Simulation summary

1. RbMnTe2 (space group I-4m2): DFT (r2SCAN) computed band-gap energy 0.00 eV
2. B2 Hf2 O1 Sc1 (space group Cmmm): DFT-PBE computed band-gap energy 0.00 eV
3. Fe3 O6 V1 (space group R3): r2SCAN+U computed band-gap energy 1.01 eV
4. Fe3 La4 O12 (space group R-3): r2SCAN+U computed band-gap energy 0.00 eV
5. Cu2SnS3 (space group C2): r2SCAN+rVV10 computed band-gap energy 0.00 eV
6. B1 Os1 Zr1 (space group Pmma): DFT (r2SCAN) computed band-gap energy 0.00 eV
7. Cu1 Ta1 Te3 (space group Pnma): r2SCAN+D4 computed band-gap energy 0.00 eV
8. Ba3 O4 Zn1 (space group R-3c): hybrid DFT (HSE06) computed band-gap energy 3.48 eV
9. ordered Rb0.5K1.5PtTe2 (space group Pmm2): hybrid DFT (HSE06) computed band-gap energy 1.52 eV
10. Bi2MoO5Br2 (space group Amm2): hybrid DFT (HSE06) computed band-gap energy 2.54 eV
11. CrOCl (space group Pmmn): hybrid DFT (HSE06) computed band-gap energy 3.31 eV; vs experimental value: band gap = 3.2 eV
12. RbLiSi2O5 (space group Cc): DD-r2SCANH with spin-orbit coupling computed band-gap energy 8.48 eV
13. H7 Ir1 Zr1 (space group C2/m): DFT (r2SCAN) computed band-gap energy 2.35 eV
14. NaBeP (space group P63/mmc): hybrid DFT (HSE06) computed band-gap energy 2.18 eV
15. Ag1 Po1 Tl1 (space group Pnma): r2SCAN+rVV10 computed band-gap energy 0.36 eV
16. Cs2 F5 Y1 (space group P4/mmm): hybrid DFT (HSE06) computed band-gap energy 8.19 eV
17. antifluorite Na2O: hybrid DFT (HSE06) computed band-gap energy 3.47 eV
18. Ba2 O9 Sr1 Ti3 (space group P63/mmc): DFT (r2SCAN) computed band-gap energy 2.22 eV
19. Cl4 Cr1 Rb2 (space group I4/mmm): hybrid DFT (HSE06) computed band-gap energy 0.76 eV
20. Hf1 Li1 O4 Y1 (space group I-4m2): hybrid DFT (HSE06) computed band-gap energy 5.35 eV
21. As2 P4 Sn3 Zn3 (space group Cm): hybrid DFT (HSE06) computed band-gap energy 0.22 eV
22. tetragonal La3Ni2O7: r2SCAN+U computed band-gap energy 0.00 eV
23. CsCd2Cl5 (space group P-3m1): HSEsol computed band-gap energy 4.18 eV
24. Cs1 F7 Lu2 (space group Cmmm): hybrid DFT (HSE06) computed band-gap energy 8.78 eV
25. Cl9 Fr3 Sb2 (space group R3m): hybrid DFT (HSE06) computed band-gap energy 3.47 eV
26. F2 Li1 N1 Th1 (space group I41/amd): hybrid DFT (HSE06) computed band-gap energy 3.86 eV
27. ordered Cs0.5Li0.5F (space group C2/c): hybrid DFT (HSE06) computed band-gap energy 8.54 eV
28. Rb2LiAlF6 (space group R-3m): hybrid DFT (HSE06) computed band-gap energy 9.80 eV
29. Li3SF (space group R-3c): hybrid DFT (HSE06) computed band-gap energy 5.89 eV
30. CuPt3O6 (space group Cmmm): HSE06+D3 computed band-gap energy 0.20 eV
31. magnesite (MgCO3) (space group R-3c): DD-r2SCANH computed band-gap energy 9.74 eV
32. Cs2SF6 (space group Pc): DFT (r2SCAN) computed band-gap energy 5.18 eV